Calculated properties

| crystal | space group | case | lab value | method | remark | result |
|---|---|---|---|---|---|---|
| MgAlB4 | P6/mmm, #191 | (11-20) surface, 9.1 Å thick film | - | DFT-PBEsol | - | DOS within ~0.2 eV of EF 0.208 states/eV per atom |
| Pt4SSe7 | P3m1, #156 | neutral interstitial H, 36-atom supercell, referenced to the pure elements | - | r²SCAN+D3(BJ) | - | formation energy 0.7 eV |
| Fe3Co2Pd4Ni3 | Pmm2, #25 | neutral Pd antisite on the Co site (next to 2 Co, 4 Fe and 6 Pd), periodic cell with 48 atoms | - | r²SCAN+rVV10 | - | DOS within ~0.4 eV of EF 0.566 states/eV per atom; spin polarization P close to the Fermi level -52.01 %; net spin magnetisation per cell 65.8 μB; highest spin moment of any atom 3.389 μB |
| Pd6Bi5AsSb2 | P1, #1 | distant pair | - | DFT-PBEsol | doubtful: the cells may differ in a second way, such as a distortion that only some of them made, so their differences needn't come from the stated change | energy of the pair relative to the two isolated defects -0.178 eV |
| In2GeS | I-42d | (110) surface, 6.3 Å film | - | DFT-PBEsol | - | CBM depth below vacuum 4.3 eV |
| aragonite CaCO3 | Pnma | (001) surface, 11.9 Å film | CaCO3 (R-3c): surface energy = 0.23 J/m² (single crystal, 298 K) | MS-PBEl | doubtful: it includes the strain energy of another functional's geometry | E_surf 0.6 J/m² |
| beta-W | - | Pt at a substitutional site (12-fold site), 1-in-32 replacement | - | r²SCAN+SOC | - | DOS within ~0.4 eV of EF 0.433 states/eV per atom |
| full-Heusler Ba2AuSb | - | (110) surface, 8.6 Å thick film | - | HISS | - | theoretical band gap Eg 0.8 eV |
| HfNbTi2O8 | Cmmm, #65 | (100) surface, 9.9 Å thick film | - | hybrid DFT (HSE06) | - | DOS within ~0.2 eV of EF 0.084 states/eV per atom; spin polarization P close to the Fermi level 96.02 %; highest spin moment of any atom 0.746 μB |
| Cu4Mg2SiGeSe4S4 | Amm2 | - | - | SCAN | doubtful: it includes the strain energy of another functional's geometry | alloy formation enthalpy from the Amm2 parent compounds Cu4Mg2SiGeS8 and Cu4Mg2SiGeSe8 7.800 meV atom⁻¹ |
| BaMgPtGe2 | I-4m2 | (100) surface, 8.8 Å film | - | DFT (LDA) | - | DOS within ~0.2 eV of EF 0.508 states/eV per atom |
| rhombohedral BaBiO3 | R-3 | Na substituting for Ba, 1 in 6 | - | DFT-PBEsol | - | a 6.098 Å; cell parameter along the c axis 14.85 Å; average nearest-neighbor distance at the 3-coordinate dopant site 2.492 Å; lattice volume change on a per-atom basis -2.674 % |
| In3SeF7 | P3m1, #156 | - | - | HSE06+D3 | - | a 6.856 Å; cell parameter along the c axis 5.768 Å; crystallographic density Dx 3.935 g/cm³; nearest-neighbor distance averaged over all atoms 2.166 Å; average interlayer spacing 5.768 Å |
| Sn2Ge3C | P3m1 | (11-20) surface, 7.9 Å film | - | MGGAC | - | valence band maximum below the vacuum level 4.8 eV |
| HfPo | Fm-3m, #225 | (001) surface, 11.9 Å thick film | - | PBEsol+SOC | - | work function 3.5 eV |
| TaMo3S6Se2 | P-6m2, #187 | - | - | TM | - | DOS within ~0.4 eV of EF 0.203 states/eV per atom |
| Nb13Rh3 | Amm2, #38 | neutral vacancy on the Nb sublattice (site 7 of 7), Nb-rich limit, 32-atom supercell | - | DFT (r2SCAN) | - | formation energy 2.8 eV |
| Ba2Pd6BSb | C2/m, #12 | neutral B antisite on the Pd site, periodic cell with 30 atoms | - | r²SCAN+SOC | - | DOS within ~0.4 eV of EF 0.439 states/eV per atom |
| InAl5N5As | P3m1, #156 | Pb replacing In, 1-in-4 replacement | - | DFT (LDA) | - | DOS within ~0.4 eV of EF 0.098 states/eV per atom |
| In3Ga3SSe5 | - | Zn replacing Ga (next to 1 In, 2 S and 1 Se) in a sheet, 1-in-9 replacement | - | r²SCAN+rVV10 | - | valence band maximum below the vacuum level 6.0 eV |
| MgLaRhSi2 | I-4m2 | Bi substituting for Si, 1 in 10 | - | HISS | - | DOS within ~0.4 eV of EF 0.288 states/eV per atom |
| Cu3AgIn4Te8 | R3m, #160 | - | - | hybrid DFT (HSE06) | doubtful: it includes the strain energy of another functional's geometry | alloy formation enthalpy from the R3m parent compounds CuInTe2 and AgInTe2 0.914 meV atom⁻¹ |
| Pd4SeS7 | P3m1 | - | - | HSE06+D3(BJ) | - | theoretical band gap Eg 0.0 eV |
| Y3CoAl3Si2 | P31m, #157 | neutral Co antisite on the Al site, 27-atom supercell, referenced to the pure elements | - | DFT-PBEsol | - | formation energy 1.2 eV |
| Ta4CuTe4Se4 | I-4m2, #119 | neutral interstitial B, 26-atom supercell, referenced to the pure elements | - | PET-OMat-S (machine-learned potential) | - | formation energy 1.4 eV |
| Ti6N | P-31m, #162 | C replacing N, 1-in-4 replacement | - | DFT (r2SCAN) | - | substitution energy E_sub 2.3 eV |
| Pd4Ge | Cmmm, #65 | neutral interstitial H, periodic cell with 30 atoms | - | DFT (LDA) | - | DOS within ~0.4 eV of EF 0.473 states/eV per atom |
| Ba4As2Se | Fd-3m | - | - | r²SCAN+D3(BJ) | - | effective mass of electrons 0.44 m_0 |
| VGeSb | P4/nmm | - | - | PBEsol+DMFT | - | max. long-lived d moment (PM state) 0.170 μB; maximum equal-time d-shell moment 1.865 μB; mass enhancement factor 1.248 |
| Ge10Sn3SiC2 | Cm | - | - | GFN1-xTB (tight binding) | doubtful: it includes the strain energy of another functional's geometry | alloy formation enthalpy from the Cmm2 parent compounds Ge5Si2C and Ge5Sn2C -9.576 meV atom⁻¹ |
| Sr2MgIn7 | P-4m2, #115 | neutral Sr antisite on the Mg site, periodic cell with 40 atoms | - | DFT (r2SCAN) | - | DOS within ~0.4 eV of EF 0.296 states/eV per atom |
| Hf2TiS4Se2 | C2/m, #12 | 2D form, thickness 1 layer | - | DFT (LDA) | doubtful: it includes the strain energy of another functional's geometry | formation energy -1.5 eV/atom |